Calculated properties

[r²SCAN] NaTbP4O12 [P21/c] (remark: 4f levels left out): theoretical Eg = 6.5 eV